First-principles data

CoFe₃ (space group Pmm2, no. 25), cell parameters taken from Ru₃Co | DFT-PBEsol | electronic DOS in a window of about ±0.2 eV centered on the Fermi energy: 0.658 states/eV per atom | Fermi-surface average of vF: 3.679 10⁵ m/s | near-EF spin polarization: -42.98 % | maximum spin magnetic moment on a single atom: 2.726 μB | ħω_p (directional average): 5.695 eV | bulk resistivity × MFP, directional mean: 9.498 10⁻¹⁶ Ω m²
Ge, nanosheet | DFT (LDA) | electronic DOS in a window of about ±0.2 eV centered on the Fermi energy: 0.148 states/eV per atom
SnGaCu₆ (space group Pmm2, no. 25) | DFT-r2SCAN (remark: doubtful: the k-mesh, or the interpolation on it, may be too coarse) | electronic DOS in a window of about ±0.2 eV centered on the Fermi energy: 0.269 states/eV per atom
RuZrSr₂O₆ (space group I4/m, no. 87) | DFT-r2SCAN | electronic DOS in a window of about ±0.2 eV centered on the Fermi energy: 0.273 states/eV per atom | near-EF spin polarization: -100 % | maximum spin magnetic moment on a single atom: 1.466 μB
ReSeTe (space group P6̄m2, no. 187) | DFT (LDA) | electronic DOS in a window of about ±0.2 eV centered on the Fermi energy: 0.979 states/eV per atom
Al₄Se₃Te₃ (space group P2/m, no. 10), -1.5% (001) biaxial strain | PBE+D3(BJ) | electronic DOS in a window of about ±0.2 eV centered on the Fermi energy: 0.182 states/eV per atom | strain energy Es: 3.628 meV per atom | mean in-plane normal stress in the tension-positive convention: -1.714 GPa
NbReS2Se2 (space group P3m1) | optB88-vdW | electronic DOS in a window of about ±0.2 eV centered on the Fermi energy: 0.775 states/eV per atom | maximum spin magnetic moment on a single atom: 0.001 μB
L12 Pt3Ga (space group Pm-3m) | DFT-PBE | electronic DOS in a window of about ±0.2 eV centered on the Fermi energy: 0.685 states/eV per atom | Fermi-surface average of vF: 3.391 10⁵ m/s | GH: 79.65 GPa | Young's modulus (Voigt–Reuss–Hill average): 212.8 GPa | elastic stiffness c11: 298.1 GPa | elastic stiffness c12: 175.2 GPa
In (space group Im3̄m, no. 229) | DFT-PBE | electronic DOS in a window of about ±0.2 eV centered on the Fermi energy: 0.501 states/eV per atom | Fermi-surface average of vF: 13.84 10⁵ m/s | elastic stiffness c11: 33.72 GPa | elastic stiffness c12: 34.33 GPa | elastic stiffness c44: 8.81 GPa
Ga2NAs (space group P3m1), on the lattice of Ga2NP | DFT-PBEsol | electronic DOS in a window of about ±0.2 eV centered on the Fermi energy: 0.098 states/eV per atom
NbTaS₅ (space group Amm2, no. 38) | RPBE | electronic DOS in a window of about ±0.2 eV centered on the Fermi energy: 0.562 states/eV per atom
Sn₂AuPd₅ (space group Amm2, no. 38) | DFT-PBE | electronic DOS in a window of about ±0.2 eV centered on the Fermi energy: 0.416 states/eV per atom